Calculated properties

At the rev-vdW-DF2 level, a slab model of the (101̄0) surface of Hf₂Si (approximately 12 Å thick, with Ta on the outermost Hf sites) shows an average DOS within approximately ±0.2 eV of the Fermi level of 0.807 states/eV per atom.
According to SG4, Pd₈Au (I4/mmm) has an average DOS within approximately ±0.2 eV of the Fermi level of 2.052 states/eV per atom.
According to r2SCAN, the (112̄0) face of AlTiSiN (P6₃mc) (d_slab = 7.1 Å) (remark: doubtful: the cells may differ in a second way, such as a distortion that only some of them made, so their differences needn't come from the stated change) has an average DOS within approximately ±0.2 eV of the Fermi level of 0.406 states/eV per atom.
According to LDA, FeCo₂Ga (Fm3̄m) has an average DOS within approximately ±0.2 eV of the Fermi level of 0.313 states/eV per atom, an average electron speed at the Fermi level of 5.617 10⁵ m/s, a spin polarisation in the vicinity of the Fermi level of 37.28 % and a largest local spin magnetic moment μ_spin of 2.858 μB.
At the HSE06 level, the (010) face of Ca₅LaN₄ (C2/m) (d_slab = 3.6 Å) shows an average DOS within approximately ±0.2 eV of the Fermi level of 0.219 states/eV per atom.
At the r²SCAN+D3(BJ)+SOC level, the (010) face of Au₇Ag₅ (C2/m) (d_slab = 13.0 Å) shows an average DOS within approximately ±0.2 eV of the Fermi level of 0.267 states/eV per atom.
At the HISS level, a (100) film of RuAl8 (about 13 Å thick ({110} on the underlying cubic axes)) shows an average DOS within approximately ±0.2 eV of the Fermi level of 0.298 states/eV per atom.
According to PBEsol, the (010) face of Ca₃Pd (Pnma) (d_slab = 9.6 Å) has an average DOS within approximately ±0.2 eV of the Fermi level of 0.678 states/eV per atom.
At the r²SCAN+rVV10 level, TiNi₂Al (Fm3̄m) shows an average DOS within approximately ±0.2 eV of the Fermi level of 0.819 states/eV per atom and an average electron speed at the Fermi level of 3.226 10⁵ m/s.
According to r2SCAN, the (110) face of Fe₃Pt₂Ni₅ (P4/mmm) (d_slab = 3.7 Å) (remark: doubtful) has an average DOS within approximately ±0.2 eV of the Fermi level of 0.843 states/eV per atom.
At the SOGGA level, the (001) face of Zr₈CN₂ (C2/m) (d_slab = 14.6 Å) shows an average DOS within approximately ±0.2 eV of the Fermi level of 0.944 states/eV per atom.
At the SOGGA level, the (010) face of Sc₆Sb₅Se (C2/m) (d_slab = 6.1 Å) shows an average DOS within approximately ±0.2 eV of the Fermi level of 0.681 states/eV per atom.